Relaxed structures from a DFT study of Si on In's site at the P core of the Lomer edge dislocation in InP (F-43m)

They can include metastable forms and reference structures, such as a clean host or a free molecule. Learned potentials proposed many of the starting structures, and made any amorphous part.

The defect in the dipole's cell (In279P280Si, charge +1), relaxed in r2SCAN:
560
Lattice="20.6708 -20.9767 -2.0937 20.6722 20.9767 2.0832 0 0 16.707" pbc="T T T"
In 38.687 -0.713 -0.056
In 20.722 -18.728 -0.047
P 22.877 -17.269 0.006
P 18.722 -17.218 -0.004
In 21.264 -12.773 0.001
In 25.375 -12.834 -0.023
In 17.218 -12.668 -0.018
In 13.132 -12.444 -0.004
P 27.536 -11.372 -0.016
P 23.346 -11.269 -0.009
P 19.282 -11.21 -0.009
P 11.023 -11.093 -0.004
P 15.245 -11.113 -0.012
In 8.952 -6.914 -0.002
In 13.096 -6.917 -0.003
In 17.191 -6.832 -0.004
In 21.203 -6.741 -0.005
In 25.357 -6.739 -0.007
In 29.576 -6.662 -0.009
In 33.8 -6.657 -0.008
P 11.024 -5.535 -0.003
P 6.932 -5.431 -0.002
P 15.114 -5.435 -0.003
P 19.129 -5.23 -0.005
P 23.24 -5.227 -0.006
P 27.415 -5.179 -0.008
P 35.972 -5.177 -0.006
P 31.689 -5.068 -0.008
In 9.662 -1.225 -0.005
In 12.4 -1.228 -0.001
In 5.747 -0.852 -0.001
In 16.325 -0.848 -0.005
In 20.481 -0.767 -0.005
In 1.587 -0.723 -0.049
In 24.692 -0.734 -0.006
In 34.397 -0.657 -0.007
In 28.971 -0.646 -0.007
P 20.236 -20.192 2.044
In 23.129 -15.779 2.093
In 19.002 -15.745 2.089
P 21.11 -14.256 2.083
P 25.283 -14.319 2.083
P 17.118 -14.086 2.082
In 19.296 -9.759 2.082
In 23.364 -9.764 2.082
In 27.541 -9.813 2.074
In 11.023 -9.687 2.085
In 15.224 -9.702 2.078
P 8.922 -8.32 2.086
P 13.129 -8.33 2.082
P 17.274 -8.258 2.083
P 25.452 -8.263 2.08
P 21.315 -8.226 2.081
P 29.615 -8.219 2.078
In 11.024 -4.128 2.086
In 7.066 -4.014 2.086
In 14.984 -4.018 2.086
In 18.901 -3.766 2.084
In 23.019 -3.741 2.083
In 27.262 -3.666 2.081
In 36.13 -3.65 2.071
In 31.682 -3.519 2.081
P 9.073 -2.574 2.083
P 12.975 -2.58 2.087
P 5.258 -2.272 2.087
P 16.793 -2.281 2.084
P 20.885 -2.223 2.083
P 25.05 -2.208 2.082
P 38.361 -2.174 2.055
P 29.365 -2.116 2.081
P 34.018 -2.119 2.082
In 8.52 2.008 2.091
In 13.547 2.005 2.085
In 4.238 2.18 2.101
In 17.838 2.18 2.084
In 22.017 2.214 2.083
In 37.272 2.25 2.089
In 26.108 2.253 2.083
In 29.919 2.762 2.079
In 33.466 2.764 2.087
P 11.025 3.207 2.086
P 6.469 3.609 2.089
P 15.589 3.611 2.085
P 19.86 3.717 2.084
P 23.991 3.768 2.083
P 27.813 4.076 2.081
P 35.575 4.074 2.083
P 31.693 4.479 2.082
In 8.937 8 2.081
In 13.099 8.005 2.085
In 17.321 8.171 2.084
In 21.456 8.203 2.083
In 25.509 8.334 2.082
In 29.583 8.536 2.08
P 11.016 9.599 2.084
P 15.16 9.627 2.085
P 19.369 9.715 2.085
P 23.433 9.779 2.083
P 27.482 9.886 2.081
In 17.359 14.236 2.084
In 21.517 14.235 2.083
In 25.526 14.152 2.084
P 19.479 15.752 2.085
P 23.586 15.759 2.085
P 21.814 18.817 4.134
In 20.704 -18.761 4.171
P 22.864 -17.267 4.171
P 18.725 -17.218 4.172
In 21.262 -12.774 4.171
In 25.399 -12.805 4.17
In 17.208 -12.648 4.173
In 13.128 -12.441 4.174
P 27.555 -11.355 4.17
P 23.348 -11.269 4.171
P 19.283 -11.206 4.172
P 11.02 -11.09 4.174
P 15.234 -11.1 4.173
In 8.951 -6.914 4.174
In 13.098 -6.923 4.173
In 17.191 -6.836 4.173
In 21.203 -6.746 4.171
In 25.358 -6.742 4.17
In 29.577 -6.665 4.169
In 33.807 -6.649 4.166
P 11.027 -5.54 4.173
P 6.932 -5.43 4.174
P 15.114 -5.438 4.173
P 19.129 -5.233 4.171
P 23.24 -5.231 4.171
P 27.416 -5.181 4.169
P 35.978 -5.162 4.163
P 31.689 -5.068 4.169
In 9.66 -1.226 4.173
In 12.398 -1.227 4.175
In 1.574 -0.752 4.171
In 5.737 -0.846 4.177
In 16.326 -0.849 4.172
In 20.481 -0.767 4.171
In 24.69 -0.735 4.171
In 38.707 -0.724 4.161
In 28.967 -0.648 4.17
In 34.407 -0.65 4.17
P 7.943 0.618 4.176
P 14.114 0.615 4.173
P 3.763 0.737 4.18
P 18.296 0.735 4.172
P 22.49 0.767 4.171
P 26.704 0.829 4.17
P 36.682 0.824 4.169
P 30.575 1.378 4.169
P 32.807 1.378 4.17
In 11.028 4.802 4.175
In 6.662 5.102 4.178
In 15.395 5.102 4.173
In 19.596 5.192 4.172
In 23.716 5.235 4.171
In 27.697 5.512 4.169
In 35.685 5.512 4.171
In 31.689 5.835 4.17
P 8.924 6.441 4.175
P 13.127 6.442 4.174
P 17.438 6.665 4.173
P 21.607 6.729 4.172
P 25.598 6.901 4.171
P 29.585 7.146 4.171
P 33.796 7.141 4.169
In 11.02 11.163 4.173
In 15.168 11.177 4.173
In 19.354 11.217 4.173
In 23.42 11.225 4.171
In 27.495 11.291 4.171
P 17.265 12.723 4.174
P 25.44 12.732 4.172
P 13.093 12.768 4.175
P 21.401 12.763 4.174
In 19.705 17.251 4.162
In 23.802 17.251 4.153
In 23.129 -15.779 6.248
P 23.578 15.783 6.246
P 20.236 -20.193 6.299
In 19.002 -15.746 6.254
P 21.11 -14.256 6.259
P 25.283 -14.319 6.258
P 17.119 -14.087 6.263
In 19.296 -9.759 6.263
In 23.365 -9.764 6.259
In 27.542 -9.813 6.265
In 11.021 -9.686 6.263
In 15.223 -9.702 6.267
P 8.92 -8.319 6.264
P 13.128 -8.329 6.264
P 17.274 -8.258 6.263
P 25.453 -8.262 6.26
P 21.315 -8.226 6.261
P 29.616 -8.218 6.261
In 11.026 -4.129 6.261
In 7.068 -4.015 6.263
In 14.984 -4.018 6.261
In 18.902 -3.767 6.259
In 23.019 -3.741 6.258
In 27.262 -3.666 6.258
In 36.128 -3.654 6.256
In 31.685 -3.516 6.257
P 9.076 -2.577 6.261
P 12.976 -2.579 6.262
P 5.26 -2.275 6.264
P 16.793 -2.282 6.26
P 20.886 -2.223 6.259
P 25.05 -2.209 6.258
P 38.347 -2.192 6.255
P 29.364 -2.117 6.257
P 34.018 -2.119 6.256
In 8.519 2.007 6.263
In 13.548 2.004 6.262
In 4.225 2.184 6.264
In 17.838 2.18 6.26
In 22.016 2.213 6.259
In 37.274 2.25 6.255
In 26.106 2.252 6.259
In 29.915 2.763 6.257
In 33.464 2.763 6.257
P 11.027 3.207 6.262
P 6.468 3.608 6.263
P 15.59 3.61 6.261
P 19.859 3.717 6.26
P 23.99 3.768 6.259
P 27.81 4.076 6.258
P 35.573 4.073 6.256
P 31.691 4.478 6.257
In 8.949 8.007 6.263
In 13.104 8.008 6.263
In 17.323 8.173 6.262
In 21.456 8.205 6.261
In 25.507 8.336 6.26
In 29.579 8.54 6.259
P 11.025 9.605 6.264
P 15.164 9.63 6.263
P 19.371 9.718 6.263
P 23.432 9.782 6.261
P 27.478 9.89 6.262
In 17.362 14.248 6.259
In 21.515 14.249 6.257
In 25.516 14.167 6.252
P 19.48 15.77 6.254
P 22.877 -17.269 8.336
P 18.723 -17.218 8.347
In 21.264 -12.773 8.342
In 13.131 -12.443 8.35
In 13.095 -6.916 8.35
In 17.19 -6.831 8.349
In 21.203 -6.741 8.347
In 25.357 -6.739 8.347
In 29.579 -6.661 8.347
In 33.808 -6.648 8.347
P 15.113 -5.435 8.35
P 19.129 -5.229 8.348
P 23.24 -5.227 8.348
P 27.416 -5.179 8.347
P 35.979 -5.162 8.35
P 31.691 -5.066 8.346
In 9.66 -1.227 8.349
In 16.326 -0.849 8.349
In 20.481 -0.768 8.348
In 24.69 -0.735 8.347
In 38.707 -0.724 8.35
In 28.967 -0.648 8.346
In 34.408 -0.65 8.343
P 14.114 0.615 8.35
P 3.764 0.737 8.349
P 18.296 0.735 8.348
P 22.489 0.767 8.348
P 26.704 0.829 8.347
P 36.682 0.824 8.341
P 30.575 1.378 8.346
P 32.807 1.378 8.343
In 6.662 5.101 8.349
In 15.395 5.102 8.35
In 19.595 5.191 8.349
In 23.716 5.234 8.348
In 27.696 5.511 8.347
In 35.685 5.512 8.341
In 31.689 5.834 8.345
P 17.438 6.665 8.349
P 21.607 6.728 8.348
P 25.598 6.9 8.347
P 29.586 7.143 8.346
P 33.797 7.141 8.345
In 19.355 11.223 8.349
In 23.418 11.233 8.347
In 27.487 11.301 8.347
P 17.266 12.731 8.35
P 25.433 12.749 8.347
P 21.4 12.773 8.348
In 19.703 17.248 8.349
In 23.816 17.228 8.348
P 21.832 18.778 8.348
In 20.722 -18.729 8.39
In 25.375 -12.834 8.363
In 17.218 -12.667 8.363
P 27.537 -11.372 8.355
P 23.347 -11.269 8.35
P 19.282 -11.21 8.353
P 11.023 -11.092 8.351
P 15.244 -11.113 8.357
In 8.95 -6.913 8.352
P 11.023 -5.535 8.351
P 6.931 -5.428 8.352
In 12.398 -1.228 8.351
In 1.575 -0.752 8.358
In 5.738 -0.846 8.35
P 7.944 0.618 8.35
In 11.028 4.802 8.351
P 8.924 6.44 8.351
P 13.127 6.442 8.351
In 11.024 11.167 8.353
In 15.17 11.182 8.35
P 13.097 12.775 8.351
In 19.029 -15.767 10.431
In 23.053 -15.842 10.443
P 21.103 -14.248 10.441
In 19.296 -9.752 10.436
In 23.362 -9.76 10.436
In 27.54 -9.811 10.437
In 11.022 -9.687 10.439
In 15.221 -9.695 10.437
P 8.921 -8.32 10.44
P 13.125 -8.325 10.438
P 17.273 -8.254 10.438
P 25.451 -8.261 10.436
P 21.315 -8.221 10.437
P 29.615 -8.218 10.435
In 11.023 -4.126 10.439
In 7.065 -4.013 10.44
In 14.984 -4.017 10.438
In 18.901 -3.765 10.437
In 23.019 -3.739 10.436
In 27.262 -3.665 10.435
In 36.131 -3.649 10.442
In 31.683 -3.517 10.433
P 9.072 -2.572 10.44
P 12.975 -2.579 10.439
P 5.257 -2.272 10.441
P 16.792 -2.281 10.438
P 20.885 -2.222 10.437
P 25.05 -2.207 10.436
P 29.365 -2.116 10.435
P 34.019 -2.119 10.431
In 8.52 2.007 10.436
In 13.547 2.004 10.438
In 4.238 2.18 10.428
In 17.837 2.18 10.437
In 22.017 2.213 10.436
In 37.272 2.25 10.421
In 26.107 2.252 10.435
In 29.919 2.762 10.435
In 33.466 2.763 10.427
P 11.025 3.207 10.439
P 6.469 3.608 10.437
P 15.589 3.61 10.438
P 19.859 3.717 10.437
P 23.991 3.767 10.436
P 27.813 4.075 10.435
P 35.575 4.074 10.43
P 31.694 4.478 10.433
In 8.938 8.001 10.444
In 13.1 8.007 10.439
In 17.321 8.173 10.437
In 21.456 8.204 10.435
In 25.508 8.336 10.434
In 29.581 8.538 10.434
P 11.017 9.6 10.44
P 15.161 9.629 10.437
P 19.369 9.717 10.436
P 23.432 9.781 10.433
P 27.48 9.889 10.432
In 17.362 14.248 10.441
In 21.515 14.249 10.439
In 25.515 14.167 10.441
P 19.479 15.771 10.443
P 23.577 15.783 10.449
P 25.228 -14.365 10.456
P 17.136 -14.116 10.458
P 38.361 -2.173 10.456
P 20.284 -20.065 10.634
Si 20.605 -18.753 12.525
P 22.589 -17.43 12.524
P 18.86 -17.332 12.525
In 21.259 -12.762 12.525
In 25.378 -12.827 12.524
In 17.209 -12.647 12.526
In 13.13 -12.443 12.527
P 27.537 -11.369 12.523
P 23.346 -11.265 12.524
P 19.279 -11.2 12.526
P 11.022 -11.092 12.527
P 15.235 -11.102 12.526
In 8.952 -6.914 12.528
In 13.096 -6.917 12.527
In 17.191 -6.831 12.526
In 21.202 -6.74 12.525
In 25.356 -6.738 12.524
In 29.576 -6.662 12.522
In 33.799 -6.657 12.52
P 11.024 -5.535 12.528
P 6.932 -5.43 12.527
P 15.114 -5.434 12.527
P 19.129 -5.229 12.525
P 23.24 -5.226 12.524
P 27.415 -5.179 12.523
P 35.971 -5.177 12.518
P 31.688 -5.068 12.521
In 9.662 -1.224 12.529
In 12.4 -1.227 12.528
In 5.746 -0.851 12.529
In 16.325 -0.848 12.526
In 20.481 -0.767 12.525
In 24.692 -0.734 12.524
In 34.398 -0.656 12.52
In 28.971 -0.646 12.523
P 7.941 0.618 12.523
P 14.113 0.617 12.527
P 3.771 0.734 12.515
P 18.295 0.736 12.525
P 22.491 0.768 12.524
P 26.708 0.829 12.524
P 36.678 0.836 12.516
P 30.586 1.379 12.524
P 32.819 1.384 12.521
In 11.014 4.799 12.53
In 6.632 5.089 12.535
In 15.391 5.101 12.526
In 19.595 5.192 12.525
In 23.717 5.234 12.524
In 27.699 5.511 12.523
In 35.687 5.507 12.517
In 31.694 5.833 12.522
P 8.901 6.43 12.532
P 13.119 6.439 12.527
P 17.435 6.664 12.525
P 21.607 6.728 12.524
P 25.6 6.9 12.523
P 29.59 7.142 12.523
P 33.802 7.139 12.522
In 11.019 11.163 12.527
In 15.167 11.177 12.526
In 19.353 11.217 12.525
In 23.419 11.225 12.523
In 27.495 11.291 12.522
P 17.264 12.722 12.524
P 25.439 12.732 12.521
P 13.092 12.768 12.525
P 21.4 12.763 12.522
In 19.705 17.252 12.536
In 23.801 17.251 12.542
In 1.588 -0.723 12.578
In 38.689 -0.712 12.567
P 21.814 18.818 12.562
P 20.284 -20.065 14.416
In 19.029 -15.767 14.619
In 23.053 -15.842 14.605
P 25.228 -14.365 14.591
P 21.102 -14.248 14.608
P 17.136 -14.116 14.593
In 19.296 -9.752 14.616
In 23.362 -9.76 14.612
In 27.539 -9.812 14.609
In 11.022 -9.687 14.616
In 15.221 -9.695 14.615
P 8.921 -8.32 14.616
P 13.125 -8.325 14.615
P 17.273 -8.254 14.615
P 25.451 -8.261 14.611
P 21.315 -8.221 14.613
P 29.614 -8.218 14.61
In 11.025 -4.127 14.616
In 7.069 -4.016 14.616
In 14.984 -4.017 14.616
In 18.902 -3.765 14.614
In 23.019 -3.739 14.613
In 27.261 -3.665 14.612
In 36.105 -3.676 14.61
In 31.678 -3.52 14.611
P 9.075 -2.574 14.615
P 12.976 -2.578 14.617
P 5.26 -2.276 14.617
P 16.793 -2.281 14.614
P 20.886 -2.221 14.614
P 25.05 -2.207 14.613
P 38.342 -2.222 14.608
P 29.364 -2.116 14.611
P 34.014 -2.121 14.61
In 8.465 2.006 14.617
In 13.538 2.004 14.615
In 4.121 2.15 14.618
In 17.837 2.181 14.614
In 22.02 2.214 14.613
In 37.294 2.223 14.609
In 26.116 2.254 14.612
In 29.937 2.769 14.611
In 33.5 2.76 14.61
P 11 3.204 14.616
P 6.377 3.594 14.617
P 15.584 3.609 14.615
P 19.86 3.717 14.614
P 23.996 3.768 14.613
P 27.825 4.075 14.611
P 35.62 4.072 14.61
P 31.724 4.475 14.61
In 8.936 8.001 14.616
In 13.097 8.005 14.615
In 17.32 8.171 14.614
In 21.455 8.203 14.613
In 25.508 8.334 14.611
In 29.582 8.537 14.611
P 11.015 9.599 14.615
P 15.159 9.626 14.614
P 19.369 9.714 14.613
P 23.432 9.779 14.611
P 27.481 9.887 14.611
In 17.358 14.236 14.615
In 21.517 14.235 14.613
In 25.526 14.152 14.609
P 19.479 15.752 14.612
P 23.586 15.759 14.611
P 7.941 0.617 16.711
P 14.113 0.617 16.703
P 3.772 0.733 16.722
P 18.295 0.736 16.702
P 22.491 0.768 16.702
P 26.707 0.83 16.701
P 36.677 0.836 16.701
P 30.586 1.379 16.698
P 32.819 1.384 16.7
In 11.014 4.799 16.701
In 6.632 5.089 16.699
In 15.39 5.101 16.703
In 19.595 5.191 16.702
In 23.717 5.234 16.701
In 27.699 5.511 16.699
In 35.687 5.507 16.703
In 31.695 5.832 16.699
P 8.901 6.43 16.7
P 13.118 6.439 16.703
P 17.435 6.664 16.702
P 21.607 6.727 16.701
P 25.6 6.9 16.7
P 29.59 7.141 16.698
P 33.802 7.139 16.697
In 11.018 11.162 16.704
In 15.166 11.175 16.703
In 19.353 11.214 16.702
In 23.421 11.224 16.701
In 27.494 11.291 16.7
P 17.263 12.719 16.703
P 25.439 12.733 16.7
P 13.092 12.767 16.703
P 21.401 12.759 16.702
In 19.707 17.224 16.702
In 23.828 17.21 16.701
P 21.837 18.753 16.702
